Calculated properties

crystal	case	functional	remark	solute segregation energy at the as-cleaved fracture surface, no redistribution to more stable sites, relative to a substitutional site in bulk Rh (negative means attraction to the surface) [eV]
In at the Σ5 (310)[001] symmetric tilt grain boundary in fcc Rh	one solute atom per 0.91 nm²	r2SCAN	not checked against measurements	-1.34